First-principles data

| Compound | Symmetry | Method | Result |
|---|---|---|---|
| calcium titanate-type MgAl$_2$O$_4$ | - | r2SCAN | electron effective mass along the a axis 0.36 mₑ; effective electron mass in the b direction 0.40 mₑ; c-axis electron effective mass 0.41 mₑ |
| Cs$_2$U$_2$O$_7$ | C2/m, No. 12 | r2SCAN | electron effective mass along the a axis 2.3 mₑ; effective electron mass in the b direction 2.6 mₑ |
| C$_{12}$H$_{10}$N$_4$O$_2$ | P2$_1$/c, No. 14 | r2SCAN+rVV10 | electron effective mass at 13° from the a axis 2.0 mₑ; effective electron mass in the b direction 2.3 mₑ; electron effective mass along a direction 13° from the reciprocal axis c* 5.1 mₑ |
| CsAgSrCl4 | P21/m | r2SCAN+rVV10 | electron effective mass m* along a direction tilted 2° from the reciprocal axis a* 0.49 mₑ; m$_e$* perpendicular to that axis 0.46 mₑ |
| Cs$_2$Ga$_2$Sb$_2$O$_7$ | P-3m1, No. 164 | r2SCAN | electron effective mass in the ab plane 0.74 mₑ; c-axis electron effective mass 1.6 mₑ |
| CdIr2O6 | P-31m | r2SCAN | electron effective mass in the ab plane 2.9 mₑ; c-axis electron effective mass 7.2 mₑ |
| Na5SbS4Br2 | Amm2 | r2SCAN+rVV10 | electron effective mass along the a axis 0.84 mₑ; effective electron mass in the b direction 1.4 mₑ; c-axis electron effective mass 2.4 mₑ |
| Rb$_4$InSbBr$_{12}$ | P4/mmm, No. 123 | r2SCAN+rVV10 | electron effective mass in the ab plane 0.47 mₑ; c-axis electron effective mass 0.52 mₑ |
| VICl | C2/m, No. 12 | r2SCAN+U+rVV10 | effective electron mass in the b direction 1.4 mₑ; electron effective mass along a direction 18° from the reciprocal axis c* 5.3 mₑ; electron effective mass at 18° from the a axis 5.6 mₑ |
| NaBiCd$_2$F$_8$ | I4/mmm, No. 139 | r2SCAN | electron effective mass in the ab plane 0.65 mₑ; c-axis electron effective mass 3.0 mₑ |
| KPb$_2$LaSe$_4$ | P2/m, No. 10 | r2SCAN+rVV10 | effective electron mass in the b direction 0.23 mₑ; electron effective mass along a direction 9° from the reciprocal axis c* 0.44 mₑ; electron effective mass at 9° from the a axis 1.5 mₑ |
| KNa2ZnF5 | Immm | r2SCAN | electron effective mass along the a axis 0.54 mₑ; c-axis electron effective mass 0.54 mₑ; effective electron mass in the b direction 0.58 mₑ |
| BaTi(PO$_4$)$_2$ | C2/m, No. 12 | r2SCAN | effective electron mass in the b direction 1.1 mₑ; electron m* at 6° relative to the c axis 23 mₑ; electron effective mass m* along a direction tilted 6° from the reciprocal axis a* 35 mₑ |
| Ca2CeHfN4 | P2/m, monoclinic | r2SCAN | effective electron mass in the b direction 0.40 mₑ; electron effective mass at 2° from [101] 0.42 mₑ; electron effective mass at 2° from [10−1] 3.5 mₑ |
| BaCaZnF$_6$ | Imma, No. 74 | r2SCAN | electron effective mass along the a axis 0.50 mₑ; c-axis electron effective mass 0.55 mₑ; effective electron mass in the b direction 0.60 mₑ |
| Na3DyTm2S6 | C2/m | r2SCAN | electron effective mass along the a axis 0.48 mₑ; effective electron mass in the b direction 0.48 mₑ; effective electron mass along c* 0.73 mₑ |